[PBE0] Ga2In2SSe2Te [#8] (remark: doubtful: it includes the strain energy of another functional's geometry): energy relative to the composition-weighted average of In2Ga2Se3Te and In2Ga2S3Te in their Cm forms = 10.30 meV/atom